SnGePt2O8 (Immm)
functional: AM05
formation energy: -0.99 eV/atom